Relaxed structures from a DFT study of the reaction Ru(CH3)Cp(CO)2* + H* → Ru(CH3)(CO)2* + CpH* on Ru(0001) precovered with 10.1 H per nm²

They can include metastable forms and reference structures, such as a clean host or a free molecule. Learned potentials proposed many of the starting structures, and made any amorphous part.

A slab (H16Ru100), relaxed in rev-vdW-DF2 with the first 50 atoms held:
116
Lattice="13.5531 0 0 -6.7765 11.7373 0 0 0 27.5" pbc="T T F"
Ru 0 1.565 6
Ru 2.711 1.565 6
Ru 5.421 1.565 6
Ru 8.132 1.565 6
Ru 10.842 1.565 6
Ru -1.355 3.912 6
Ru 1.355 3.912 6
Ru 4.066 3.912 6
Ru 6.777 3.912 6
Ru 9.487 3.912 6
Ru -2.711 6.26 6
Ru 0 6.26 6
Ru 2.711 6.26 6
Ru 5.421 6.26 6
Ru 8.132 6.26 6
Ru -4.066 8.607 6
Ru -1.355 8.607 6
Ru 1.355 8.607 6
Ru 4.066 8.607 6
Ru 6.776 8.607 6
Ru -5.421 10.955 6
Ru -2.711 10.955 6
Ru 0 10.955 6
Ru 2.711 10.955 6
Ru 5.421 10.955 6
Ru 1.355 0.782 8.138
Ru 4.066 0.782 8.138
Ru 6.777 0.782 8.138
Ru 9.487 0.782 8.138
Ru 12.198 0.782 8.138
Ru 0 3.13 8.138
Ru 2.711 3.13 8.138
Ru 5.421 3.13 8.138
Ru 8.132 3.13 8.138
Ru 10.843 3.13 8.138
Ru -1.355 5.477 8.138
Ru 1.355 5.477 8.138
Ru 4.066 5.477 8.138
Ru 6.777 5.477 8.138
Ru 9.487 5.477 8.138
Ru -2.711 7.825 8.138
Ru 0 7.825 8.138
Ru 2.711 7.825 8.138
Ru 5.421 7.825 8.138
Ru 8.132 7.825 8.138
Ru -4.066 10.172 8.138
Ru -1.355 10.172 8.138
Ru 1.355 10.172 8.138
Ru 4.066 10.172 8.138
Ru 6.777 10.172 8.138
Ru 5.422 1.562 10.248
Ru 4.064 3.913 10.242
Ru 6.779 3.916 10.249
Ru 0.001 6.262 10.247
Ru 0.001 1.561 10.262
Ru 2.71 1.561 10.259
Ru 8.131 1.564 10.256
Ru 10.844 1.565 10.252
Ru -1.35 3.907 10.261
Ru 1.354 3.91 10.258
Ru 9.486 3.912 10.258
Ru -2.716 6.258 10.262
Ru 2.714 6.26 10.259
Ru 5.424 6.263 10.262
Ru 8.13 6.261 10.255
Ru -4.07 8.609 10.251
Ru -1.353 8.613 10.262
Ru 1.362 8.608 10.265
Ru 4.068 8.607 10.258
Ru 6.773 8.61 10.263
Ru -5.425 10.958 10.258
Ru -2.709 10.953 10.252
Ru 0.002 10.955 10.256
Ru 2.713 10.951 10.255
Ru 5.42 10.954 10.259
Ru 9.531 0.763 12.334
Ru 12.17 0.76 12.339
Ru 5.4 3.142 12.348
Ru 5.417 7.866 12.343
Ru 8.143 7.87 12.337
Ru -4.102 10.146 12.333
Ru 4.077 10.172 12.315
Ru 6.786 10.155 12.319
Ru 1.346 0.753 12.369
Ru 4.06 0.791 12.4
Ru 6.792 0.768 12.399
Ru -0.007 3.126 12.411
Ru 2.741 3.141 12.36
Ru 8.152 3.122 12.401
Ru 10.841 3.11 12.361
Ru -1.326 5.492 12.36
Ru 1.342 5.483 12.362
Ru 4.072 5.456 12.366
Ru 6.766 5.48 12.406
Ru 9.487 5.487 12.402
Ru -2.711 7.825 12.364
Ru 0.005 7.795 12.365
Ru 2.724 7.84 12.37
Ru -1.363 10.165 12.402
Ru 1.387 10.177 12.368
H -0.031 1.51 13.409
H 8.158 1.541 13.408
H 2.715 1.558 13.416
H 5.416 1.572 13.41
H -1.344 3.903 13.42
H 1.364 3.923 13.409
H 6.761 3.913 13.411
H 9.479 3.902 13.431
H -2.714 6.279 13.418
H 2.715 6.26 13.396
H 5.414 6.281 13.41
H 8.116 6.301 13.405
H -1.371 8.603 13.419
H 1.399 8.616 13.418
H -2.75 10.949 13.403
H 0.011 10.962 13.424
